When Mn2Fe5Co (space group R3m) is calculated with r²SCAN, the average DOS within approximately ±0.2 eV of the Fermi level is 1.482 states/eV per atom, the modulus of rigidity (Hill average) is 171.1 GPa, the Hill Young's modulus EH is 433.9 GPa, the elastic stiffness c11 is 596.7 GPa, the elastic stiffness c12 is 198.8 GPa and the elastic stiffness c13 is 139.9 GPa.

When the (110) facet of Sr2Ca2In2N (space group I41/amd) (9.1 Å thick film) is calculated with PBEsol, the average DOS within approximately ±0.2 eV of the Fermi level is 0.441 states/eV per atom.

When Re at a substitutional site (RePd) in Pd (palladium) (1-in-27 replacement) is calculated with LDA (remark: doubtful: it includes the strain energy of another functional's geometry), the substitution energy E_sub is -0.29 eV.

We ran PBEsol+D3 on a neutral In-on-S antisite (InS) (site 2 of 4) in ordered In0.25Ga0.75S (space group R3m) (32 atoms per supercell) (remark: doubtful: the moment doesn't fit the electron count, so bands are partly filled on this k-mesh) and found that its net spin magnetic moment per cell is 0.571 μB and its largest local magnetic moment (spin contribution) is 0.103 μB.

When the (11-20) facet of Ti2Ir3Sn2 (space group R3m) (4.4 Å thick film) is calculated with r²SCAN, the γ_surf is 1.49 J/m^2.

When V3Co13 (space group Amm2) is calculated with PBEsol (remark: doubtful), the average DOS within approximately ±0.4 eV of the Fermi level is 1.284 states/eV per atom and the largest local magnetic moment (spin contribution) is 1.358 μB.

We ran HSE06 on Al on the Sn site (AlSn) in SrSn2Se3 (space group C2/m) (1-in-10 replacement) and found that its computed widest DOS gap near the Fermi level EF is 1.189 eV and its computed energy gap between occupied and unoccupied states is 0.000 eV.

We ran MVS on Zr2Ir3In2 (space group R-3m) and found that its average DOS within approximately ±0.4 eV of the Fermi level is 0.278 states/eV per atom.